DFT results

PET-MAD-S 1.6 (machine-learned potential) run on NbW₃S₈, free-standing 2D crystal, uniaxially strained by -2.4% along a shortest lattice vector finished: strain energy = 6.182 meV per atom, uniaxial stress (tension positive) = -2.927 N/m
SevenNet-0 (machine-learned potential) run on HfW₂S₃Se₃, free-standing 2D crystal, +1% in-plane biaxial strain finished: strain energy = 2.444 meV per atom, average in-plane stress σ2D (+ tensile, − compressive) = 1.178 N/m
MACE-MPA-0 (machine-learned potential) run on monoclinic GaAlO₃ (Cm, No. 8), under biaxial strain of -1% in the (010) plane finished: strain energy = 2.376 meV per atom, half-trace of the in-plane stress tensor (compression negative) = -3.758 GPa
DFT (LDA) run on rhombohedral SnSb₂O₆ (R3, No. 146), uniaxially strained by +1.5% along [112̄0] finished: strain energy = 0.287 meV per atom, applied uniaxial stress (σ > 0 for tension) = 0.420 GPa
GFN1-xTB (tight binding) run on monoclinic Pb₅Se₂Te₃ (C2/m, No. 12), under biaxial strain of -1% in the (001) plane finished: strain energy = 3.292 meV per atom, half-trace of the in-plane stress tensor (compression negative) = -1.896 GPa
PET-OMAD-S (machine-learned potential) run on monoclinic Pt₃Cd₃Sn₂ (Pm, No. 6), uniaxial strain ∥ [001]: +3%, transverse dimensions constant finished: strain energy = 4.708 meV per atom, applied uniaxial stress (σ > 0 for tension) = 2.557 GPa
DFT (LDA) run on tetragonal BaCaF₄ (P4/mmm, No. 123), under biaxial strain of +1% in the (001) plane finished: strain energy = 1.334 meV per atom, half-trace of the in-plane stress tensor (compression negative) = 1.382 GPa
DFT-PBE run on B1 sodium hydride, under biaxial strain of -1% in the (001) plane finished: strain energy = 0.468 meV per atom, half-trace of the in-plane stress tensor (compression negative) = -0.508 GPa